Simulation summary

1. RbMnAs3O9 (P-6c2, no. 188): PBE+U volume 17 Å³/atom
2. Sn5SiGe6 (P3m1, no. 156), -1% biaxial strain parallel to (11-20): DFT-PBEsol volume 27 Å³/atom
3. GeVCSn (R3m): rev-vdW-DF2 density of states within about 0.2 eV of the Fermi level 0.594 states/eV per atom, mean Fermi velocity 5.043 10⁵ m/s
4. ZrTiInN (P-6m2, no. 187), -1.5% biaxial strain parallel to (0001): DFT-PBE density of states within about 0.2 eV of the Fermi level 0.468 states/eV per atom, energy relative to the unstrained cell 5.669 meV/atom, mean in-plane stress, positive in tension -4.008 GPa
5. NaBiZr2O6 (R3, no. 146), +2% biaxial strain in (10-10), no Poisson relaxation: DFT-r2SCAN static dielectric constant 39
6. NaLiGa2Se4 (C2221, no. 20): PET-OMat-S (machine-learned potential) (remark: without LO-TO splitting) highest zone-center phonon 305 cm-1
7. Hg4SSe2Te (P3m1, no. 156): DFT-r2SCAN formation energy -0.2 eV/atom
8. Ti2Fe4SnC (P4/mmm, no. 123), -3.6% biaxial strain parallel to (100): DFT (LDA) lattice constant c 5.529 Å, density 8.726 g/cm³, mean distance to the nearest neighbour 2.310 Å, shortest distance from Fe to its first shell of neighbours 2.263 Å, longest distance from Fe to its first shell of neighbours 2.786 Å, strain normal to the (100) plane 3.641 %
9. gallium nitride (GaN) (P-6m2, no. 187): DFT (LDA) (remark: doubtful: it relaxed to a cell whose proportions differ from the given one's by over 8%) calculated band gap 1.0 eV [expt.: GaN (adamantine): band gap 3.4 eV (300 K)]
10. silica (SiO2) (Pna21, no. 33), under uniaxial strain of +1.6% in the [001] direction, other dimensions fixed: optB88-vdW energy relative to the unstrained cell 0.780 meV/atom, uniaxial stress, positive in tension 1.181 GPa
11. TaNb5P6 (Cm, no. 8): DFT-PBE calculated band gap 0.0 eV
12. Fe3CoB2 (Fmm2, no. 42): DFT-PBE density of states within about 0.2 eV of the Fermi level 0.717 states/eV per atom, spin polarisation near the Fermi level -20.80 %, largest spin moment on one atom 2.026 μB